[r²SCAN0] RbK5As2 in P3m1: volume = 37.6 Å^3/atom
[DFT (PBEsol)] Cd6SnS3Se4 in Cm, -2% biaxial strain in the (001) plane: volume = 21.3 Å^3/atom
[r2SCAN meta-GGA] Cu2SiTe3 in Cc: volume = 26.0 Å^3/atom
[PET-OMAD-S (machine-learned potential)] ZrTa3Ga2 in Fmm2: volume = 17.2 Å^3/atom
[MACE-MPA-0 (machine-learned potential)] SrNi3O4 in Cmmm: volume = 14.6 Å^3/atom
[SevenNet-0 (machine-learned potential)] La5Sn3 in P63/mcm: volume = 34.5 Å^3/atom
[DFT-LDA] GaBr2 in C2/m, at 6 GPa: volume = 24.7 Å^3/atom
[r2SCAN meta-GGA] Sr2AuAsO6 in C2/m, -1.5% biaxial strain in the (010) plane: volume = 13.0 Å^3/atom
[PET-MAD-S 1.6+D3(BJ) (machine-learned potential)] W3S2Te4 in P3m1, at p = 4.5 GPa: volume = 21.2 Å^3/atom
[DFT (PBEsol)] Ce2Ru2Al2C in C2/m: volume = 18.2 Å^3/atom
[HSE06 hybrid DFT] LiYbTe2 in P4/mmm: volume = 27.3 Å^3/atom
[DFT (PBEsol)] Ba2Mo2NO5 in P4/mmm: volume = 12.9 Å^3/atom
[BEEF-vdW] CsKTeF6 in P312: volume = 25.1 Å^3/atom
[HSE06 hybrid DFT] Nb2NiBi in P21/m, +1% biaxial strain in the (010) plane: volume = 18.1 Å^3/atom
[DFT (PBEsol)] ZrTa2Fe3 in P4/mmm, spins ferromagnetic: volume = 14.4 Å^3/atom
[PET-OMat-S (machine-learned potential)] Sr4Li3Sn in Pmm2: volume = 37.2 Å^3/atom